According to r2SCAN on a learned potential's paths, Geᵢ diffusion in ZrGe₂ (zirconium digermanide) (Cmcm, #63) (path: the easiest) has a migration energy of 0.58 eV. At the HSE06 on a learned potential's paths level, migration of the O vacancy in ordered Hf₀.₂₅Zr₀.₇₅O₂ (I-42m, #121) (ion charge: -2, path: the easiest) shows a migration energy of 0.46 eV. At the RPA+ on r2SCAN's orbitals level, vacancy-assisted diffusion of substitutional Cl on O sites in ZrO₂ (zirconium oxide) (monoclinic, 3+ charge state) (remark: this method missed its lab check) shows an E_m in the (1 0 0) plane of 1.86 eV. At the RPA+ on r2SCAN's orbitals level, Snᵢ diffusion in AlAs (aluminium arsenide) (zinc-blende, neutral charge state) shows an E_m (3D) of 0.78 eV. At the HSE06 hybrid DFT level, Ca migration by the interstitial mechanism in Ga2O3 (C2/m) (β-phase, charge +2) shows a migration barrier height along [0 1 0] of 0.62 eV. At the HSE06 hybrid DFT level, Heᵢ diffusion in ordered In₀.₅Ga₀.₅As (P-4m2, #115) (ordered zinc-blende, neutral charge state) shows an E_m in the (0 0 1) plane of 0.47 eV. According to HSE06 hybrid DFT, B migration by the interstitial mechanism in TiO2 (anatase, charge +3) (remark: this method missed its lab check) has an E_m (3D) of 1.02 eV. According to r2SCAN meta-GGA, Mgᵢ diffusion in Y₂O₃ (yttrium(III) oxide) (bixbyite, 2+ charge state) (remark: this method missed its lab check) has an E_m (3D) of 1.05 eV. According to HSE06 on a learned potential's paths, migration of the Ca vacancy in sodalite-type C4A3 (ion charge: 2, path: the easiest) has a migration energy of 1.82 eV. According to CCSD(T) embedded in RPA+, He migration by the interstitial mechanism in ZnTe (zinc-blende, charge 0) (remark: this method missed its lab check) has an E_m (3D) of 0.60 eV. At the r2SCAN on a learned potential's paths level, Ni migration by the vacancy mechanism in L12 FeNi3 (Pm-3m) (path: the easiest) shows a migration energy of 1.37 eV. At the r2SCAN meta-GGA level, Tiᵢ diffusion in C (carbon) (diamond-cubic, neutral charge state) shows an E_m (3D) of 1.57 eV. According to r2SCAN meta-GGA, H migration by the interstitial mechanism in AlN (wurtzite, charge -1) (remark: this method missed its lab check) has an E_mig for diffusion along [0 0 1] of 1.89 eV. At the HSE06 hybrid DFT level, Cᵢ diffusion in SnO₂ (stannic oxide) (rutile, 4+ charge state) (remark: this method missed its lab check) shows an E_mig for diffusion along [0 0 1] of 0.99 eV. According to r2SCAN meta-GGA, Coᵢ diffusion in HfO₂ (hafnium dioxide) (monoclinic, 2+ charge state, unpaired electrons: 1) (remark: If the spin changes on the way, to 3 unpaired electrons, the barrier in r2SCAN could be as low as 3.10 eV; If the spin changes on the way, to 3 unpaired electrons, the barrier in HSE06 could be as low as 2.89 eV; this method missed its lab check) has an E_mig for diffusion along [1 0 1] of 3.37 eV. According to r2SCAN meta-GGA, Ti migration by the vacancy mechanism in Ir (Fm-3m) (fcc, on Ir's site, paired with a vacancy of Ir) has an E_m (3D) of 2.64 eV, a highest saddle-point energy for solute jumps of 1.57 eV, an Arrhenius activation energy for diffusion of 4.45 eV, a vacancy formation energy of 1.58 eV and a binding energy of the solute-vacancy pair (positive when bound) of -0.22 eV. At the RPA+ on HSE06's orbitals level, Fe migration by the interstitial mechanism in In2O3 (bixbyite, charge +3, unpaired electrons: 5) (remark: this method missed its lab check) shows an E_m (3D) of 1.21 eV. At the r2SCAN on a learned potential's paths level, migration of the Cu vacancy in CdCu₂Se₃SiTe (Cm, #8) (ion charge: 1, path: the easiest) shows a migration energy of 0.78 eV. At the r2SCAN+rVV10 on a learned potential's paths level, migration of the Br vacancy in EuOBr (europium(III) oxybromide) (P4/nmm, #129) (path: the easiest) shows a migration energy of 0.69 eV. According to HSE06 hybrid DFT, Cᵢ diffusion in MgO (magnesia) (rock-salt, neutral charge state, unpaired electrons: 2) (remark: this method missed its lab check) has an E_m (3D) of 3.12 eV. According to HSE06 hybrid DFT, Znᵢ diffusion in Al₂O₃ (aluminium oxide) (C2/m, #12) (θ-phase, neutral charge state) has a migration barrier height along [0 1 0] of 0.44 eV. According to r2SCAN meta-GGA, Ge migration by the interstitial mechanism in ZnO (P63mc) (wurtzite, charge +2) (remark: In r2SCAN a form with the displaced host atom further from the guest, or the host further rearranged, lies up to 0.3 eV below the lowest compact form) has an E_m in the (0 0 1) plane of 0.62 eV and an upper bound to the energy barrier for migration in three dimensions of 1.03 eV. According to r2SCAN meta-GGA, Cl migration by the interstitial mechanism in SiC (F-43m) (3C, charge -1) (remark: At the lowest form or the saddle a carrier is only weakly bound, and spreads over much of the supercell) has an E_m (3D) of 1.43 eV. According to r2SCAN meta-GGA, Ga migration by the vacancy mechanism in W (Im-3m) (bcc, on W's site, paired with a vacancy of W) has an E_m (3D) of 2.22 eV, a highest saddle-point energy for solute jumps of 0.29 eV, an Arrhenius activation energy for diffusion of 5.45 eV, a vacancy formation energy of 3.67 eV and a binding energy of the solute-vacancy pair (positive when bound) of 0.44 eV. At the r2SCAN on a learned potential's paths level, migration of the F vacancy in tetragonal magnesium difluoride (ion charge: -1, path: the easiest) shows a migration energy of 0.76 eV. According to HSE06 on a learned potential's paths, migration of the Sr vacancy in IrO₆Sr₃ (R-3, #148) (ion charge: 2, path: the easiest) has a migration energy of 1.16 eV. According to RPA+ on r2SCAN's orbitals, Beᵢ diffusion in ZnS (zinc(II) sulfide) (zinc-blende, 2+ charge state) (remark: this method missed its lab check) has an E_m (3D) of 1.37 eV. At the r2SCAN meta-GGA level, Cu migration by the interstitial mechanism in YF3 (Pnma) (orthorhombic, charge +1) shows a migration barrier height along [0 1 0] of 0.71 eV and an upper bound to the energy barrier for migration in three dimensions of 1.03 eV. At the r2SCAN meta-GGA level, Ruᵢ diffusion in Y₃Al₅O₁₂ (yttrium aluminum garnet) (Ia-3d, #230) (garnet, 1+ charge state, unpaired electrons: 1) shows a migration barrier height along [1 1 1] of 0.87 eV and an upper bound to the energy barrier for migration in three dimensions of 0.97 eV. At the r2SCAN on a learned potential's paths level, migration of the Hf vacancy in hcp hafnium metal (path: the easiest) shows a migration energy of 1.08 eV. At the r2SCAN on a learned potential's paths level, Scᵢ diffusion in Sc₂S₃ (scandium sesquisulfide) (Fddd, #70) (ion charge: 3, path: the easiest) shows a migration energy of 2.05 eV. According to r2SCAN meta-GGA, vacancy-assisted diffusion of substitutional Mo on Al sites in Al (aluminium) (Fm-3m, #225) (fcc) has an E_m (3D) of 2.50 eV, a highest saddle-point energy for solute jumps of 2.50 eV, an Arrhenius activation energy for diffusion of 3.19 eV, a vacancy formation energy of 0.79 eV and a binding energy of the solute-vacancy pair (positive when bound) of 0.10 eV. As measured, Al (phase not stated) has an activation energy of diffusion of 250 kJ/mol (polycrystal, for Mo, 898 to 928 K, EMPA).